Simulation summary

[r2SCAN ΔSCF on r2SCAN+rVV10 geometries] clean (110)-oriented RuAl surface, C atom (in C2H6Al; bonded to 3 H and Al, and to Ru of the surface) of reacted AlHMe2 (split into C2H6Al (on Ru) and H (on Ru)), at a coverage of 1.00/nm² (remark: its lab check passed, but had no case like this; other products may be lower): Fermi-referenced C 1s XPS binding energy calibrated to a single measured peak = 283.52 eV
[HSE06 ΔSCF on r2SCAN+rVV10 geometries] (101) surface of α-cristobalite SiO2 bearing 2.4 trimethylsiloxy and 2.4 OH groups per square nanometer, C atom (in a molecule with no bond to the surface; bonded to 3 H and O) of intact adsorbed MeOH, at a coverage of 0.61/nm² (remark: its lab check passed, but had no case like this; one of several forms of this termination): C 1s BE (vs. E_vac of the adsorbate-free surface, one-point calibration to experiment) = 291.27 eV
[RPBE ΔSCF on r2SCAN+rVV10 geometries] (111)-oriented CoSi2 with a bare surface ending in the atomic planes Si, Co, Si, C atom (bonded to 3 H and C; one of 4 alike) of intact adsorbed Si(OEt)4, at a coverage of 0.91/nm² (remark: its lab check passed, but had no case like this; the hole is probably overscreened in this small cell): Fermi-referenced C 1s XPS binding energy calibrated to a single measured peak = 285.16 eV
[PBEsol ΔSCF on r2SCAN+rVV10 geometries] a-Al2O3 (7.2 OH/nm²), C atom (bonded to O and 3 C) of intact adsorbed tBuOH, at a coverage of 0.90/nm² (remark: one small patch, and a learned potential made the glass; the surface is metastable, as it has a lower form): C 1s BE (vs. E_vac of the adsorbate-free surface, one-point calibration to experiment) = 292.83 eV
[RPBE ΔSCF on r2SCAN+rVV10 geometries] bare (111)-oriented copper surface, C atom (in C2H6N; bonded to 3 H and N; one of 2 alike) of the adsorbed product of the step Ti(NMe2)4 → Ti(NMe2)3* + NMe2*, at a coverage of 1.14/nm² (remark: its lab check passed, but had no case like this; the product may have lower forms): Fermi-referenced C 1s XPS binding energy calibrated to a single measured peak = 285.14 eV
[HSE06 ΔSCF on r2SCAN+rVV10 geometries] clean Si(100)-p(2×2) with buckled dimers, C atom (bonded to H and 2 C; one of 2 alike) of intact adsorbed benzene, at a coverage of 0.85/nm²: C 1s BE (vs. E_vac of the adsorbate-free surface, one-point calibration to experiment) = 289.09 eV
[HSE06 ΔSCF on r2SCAN+rVV10 geometries] bare monoclinic HfO2(-111), C atom (in C2H6N; bonded to 3 H and N; C-N 1.45 Å) of reacted SiMe2(NMe2)2 (split into C4H12NSi (on Hf and O) and C2H6N (on Hf)), coverage 0.76 per nm² (remark: its lab check passed, but had no case like this; other products may be lower): C 1s BE (vs. E_vac of the adsorbate-free surface, one-point calibration to experiment) = 290.44 eV
[r2SCAN ΔSCF on r2SCAN+rVV10 geometries] bare (110)-oriented tungsten surface, C atom (bonded to H, O and C, and to 2 W of the surface) of intact adsorbed MeCHO, at a coverage of 0.88/nm² (remark: its lab check passed, but had no case like this): Fermi-referenced C 1s XPS binding energy calibrated to a single measured peak = 285.69 eV
[r2SCAN ΔSCF on r2SCAN+rVV10 geometries] O-covered Mo(110) (0.50 ML, threefold sites, 2×1), C atom (bonded to 2 H, C and Al; C-C 1.53 Å, C-Al 2.03 Å) of intact adsorbed AlEt3, at a coverage of 0.89/nm² (remark: its lab check passed, but had no case like this; at best metastable, as a reacted form is lower): Fermi-referenced C 1s XPS binding energy calibrated to a single measured peak = 283.00 eV
[RPBE ΔSCF on r2SCAN+rVV10 geometries] (2×2) phase of fcc-site O on Ir(111) at 1/4 ML coverage, C atom (bonded to 2 H, C and S) of intact adsorbed EtSH, at a coverage of 0.98/nm² (remark: its lab check passed, but had no case like this): Fermi-referenced C 1s XPS binding energy calibrated to a single measured peak = 284.84 eV
[PBEsol ΔSCF on r2SCAN+rVV10 geometries] clean (100)-oriented TiC surface (remark: its lab check passed, but had no case like this): C 1s core-level binding energy of interior atoms in the bulk, relative to E_F and calibrated against one experimental line = 282.08 eV
[r2SCAN ΔSCF on r2SCAN+rVV10 geometries] bare C54-TiSi2(001), C atom (bonded to O and W, and to Ti of the surface) of intact adsorbed W(CO)6, coverage 0.64 per nm² (remark: its lab check passed, but had no case like this; the thin slab distorts; the surface is metastable, as it has a lower form; at best metastable, as a reacted form is lower): Fermi-referenced C 1s XPS binding energy calibrated to a single measured peak = 285.56 eV
[PBEsol ΔSCF on r2SCAN+rVV10 geometries] 1 ML H(fcc)/Ru(0001), C atom (in C4H10AlO; bonded to 3 H and C; one of 2 alike) of reacted AlMe2(OiPr) (split into C4H10AlO (on Ru) and CH4 (with H from the slab, with no bond to the surface)), at a coverage of 0.99/nm² (remark: its lab check passed, but had no case like this; other products may be lower; the hole is probably overscreened in this small cell): Fermi-referenced C 1s XPS binding energy calibrated to a single measured peak = 284.66 eV
[PBEsol ΔSCF on r2SCAN+rVV10 geometries] bare AlN(10-10), C atom (bonded to 3 H and N; one of 2 alike) of intact adsorbed SiMe3(NMe2), coverage 1.08 per nm² (remark: its lab check passed, but had no case like this; at best metastable, as a reacted form is lower): C 1s BE (vs. E_vac of the adsorbate-free surface, one-point calibration to experiment) = 290.85 eV
[RPBE ΔSCF on r2SCAN+rVV10 geometries] clean (110)-oriented NiAl surface, C atom (bonded to 3 F and C) of intact adsorbed CF3COOH, at a coverage of 1.08/nm² (remark: its lab check passed, but had no case like this): Fermi-referenced C 1s XPS binding energy calibrated to a single measured peak = 291.21 eV
[HSE06 ΔSCF on r2SCAN+rVV10 geometries] pristine am-InGaZnO4 surface, C atom (bonded to 2 H, C and Ga; one of 2 alike) of intact adsorbed GaEt3, at a coverage of 0.86/nm² (remark: its lab check passed, but had no case like this; one small patch, and a learned potential made the glass; partly dissociated, with a bond stretched by over 18%; at best metastable, as a reacted form is lower): C 1s BE (vs. E_vac of the adsorbate-free surface, one-point calibration to experiment) = 289.64 eV